Calculated properties

Calculations on the band of the Si-O stretch of OH bonded to Si (mixed with the bend of OH bonded to Si; motion of the slab's own bonds; the higher in wavenumber of 2 such; one mode per cell) at the reacting site after the step O-H* + HfCl4 → O-HfCl3* + HCl on amorphous SiO2 with 4.1 OH per nm² (1.5 nm² cell) with r²SCAN+rVV10 (remark: one small patch, and a learned potential made the glass; the product may have lower forms) yield a mean length of the stretching bonds of 1.591 Å, a Cartesian force constant between the bond's two atoms (along the bond) of 32.7 eV/Å² and a share of the named motion in the band of 41 %.

Calculations on Zn_Si in sinoite (Si2N2O) (spin state with total moment 3 μB for defect charge +1 and 2 μB for defect charge 0, metastable form of the defect at charge 0) with HISS (remark: the spin is unsure; this method missed its lab check) yield a transition level above valence band (+1/0) of 1.02 eV and a transition level below conduction band (+1/0) of 6.41 eV.

With r²SCAN with spin–orbit coupling + Boltzmann transport with a constant mean free path, we obtain for Lu4NiGa12 (No. 229) (crystal structure from r2SCAN) (remark: not checked against measurements) a transverse orbital magnetoresistance Δρ/ρ (averaged over three axes, with field times mean free path at 100 T nm) of 10 %, a transverse orbital magnetoresistance Δρ/ρ (averaged over three axes, with field times mean free path at 1000 T nm) of 280 %, a longitudinal orbital magnetoresistance Δρ/ρ (averaged over three axes, with field times mean free path at 100 T nm) of 5.8 % and a longitudinal orbital magnetoresistance Δρ/ρ (averaged over three axes, with field times mean free path at 1000 T nm) of 44 %.

Calculations on Ta_C in 3C-SiC (net charge +3, off-centre Ta in the optimised geometry, akin to an interstitial with an adjacent vacancy, scattering by mobile carriers omitted) with PBEsol (partly with r²SCAN force constants) + T-matrix and Boltzmann transport (remark: the same calculation in r2SCAN missed its lab check on dopants that give free carriers; the defect's scattering is probably a little low; may not be converged in the phonon mesh) yield a threshold defect concentration (lowering the lattice thermal conductivity at 300 K by 10%) of 7.9e+17 cm⁻³ and a threshold defect concentration (lowering the lattice thermal conductivity at 300 K by 50%) of 1.5e+19 cm⁻³.